First-principles data

Within HSE06 hybrid DFT, zinc substituting for gallium in wurtzite GaN (charge 0, spin 1/2, about Cs symmetry, nucleus: Ga with 4 N at 1.93 to 1.95 Å, 1.94 Å from the atom with the most spin, mean of 2 alike) (remark: the isotropic part lacks core polarization) is found to have a principal ⁶⁹Ga hyperfine value (smallest in size) of -87.5 MHz, a principal ⁶⁹Ga hyperfine value (middle in size) of -93.2 MHz and a principal ⁶⁹Ga hyperfine value (largest in size) of -94.0 MHz.